Computed values

[DFT (r2SCAN)] Sc2C (P63/mmc): formation energy per atom = -0.53 eV/atom
[DFT (r2SCAN)] trigonal BaPbSn (P3m1, trigonal): 5s orbital population per Sn atom (occupied states) = 1.6, tin 5s band centre (filled states only, valence band top at zero) = -7.20 eV, 5p orbital population per Sn atom (occupied states) = 3.1, tin 5p band centre (filled states only, valence band top at zero) = -2.20 eV